DFT results

orthorhombic LaY$_7$O$_{12}$ in No. 24, neutral oxygen vacancy, 8d site (0.15, 0.37, 0.1), O-rich conditions; DFT (r2SCAN); formation energy: 6.93 eV